First-principles data

BiNiRhSbSr (P4/nmm, #129), shear strain of +2.25% between the [100] and [001] directions by PBEsol+DMFT -> maximum dynamically screened moment of a d shell in the paramagnetic state 0.121 μ_B, largest instantaneous d-electron local moment 1.132 μ_B, effective mass enhancement 1.174
AlFeSn (I4mm, #107) by PBEsol+DMFT -> maximum dynamically screened moment of a d shell in the paramagnetic state 0.901 μ_B, largest instantaneous d-electron local moment 1.845 μ_B, effective mass enhancement 2.888
Ba2Fe3O9Sr (P-3m1, #164), shear strain of +2.25% between the [11-20] and [1-100] directions by PBEsol+DMFT -> maximum dynamically screened moment of a d shell in the paramagnetic state 3.784 μ_B, largest instantaneous d-electron local moment 3.937 μ_B
V2Ir3Zn (P4/mmm) by PBEsol+DMFT -> maximum dynamically screened moment of a d shell in the paramagnetic state 0.331 μ_B, largest instantaneous d-electron local moment 1.838 μ_B, effective mass enhancement 1.263
Co3Ni (R-3m, #166), under biaxial strain of +1.5% in the (0001) plane by PBEsol+DMFT -> maximum dynamically screened moment of a d shell in the paramagnetic state 0.797 μ_B, largest instantaneous d-electron local moment 1.627 μ_B, effective mass enhancement 2.183
IrRuSi3V (Pmm2, #25) by PBEsol+DMFT -> maximum dynamically screened moment of a d shell in the paramagnetic state 0.280 μ_B, largest instantaneous d-electron local moment 1.835 μ_B
AsBi2NNi6 (Fm-3m, #225) by PBEsol+DMFT -> maximum dynamically screened moment of a d shell in the paramagnetic state 0.044 μ_B, largest instantaneous d-electron local moment 0.995 μ_B, effective mass enhancement 1.371
Mn3NbZn8 (P3m1, #156), at a pressure of 10 GPa by PBEsol+DMFT -> maximum dynamically screened moment of a d shell in the paramagnetic state 3.397 μ_B, largest instantaneous d-electron local moment 3.543 μ_B